First-principles data

Ni2AsBi(11-20) surface [P-6m2], d_slab = 5.7 Å by r2SCAN -> D(E) averaged from about 0.2 eV below to about 0.2 eV above EF 0.694 states/eV per atom
3R-CaSi2(10-11) surface, d_slab = 9.7 Å by r2SCAN (remark: doubtful: it includes the strain energy of another functional's geometry) -> surface energy γ 1.06 J/m²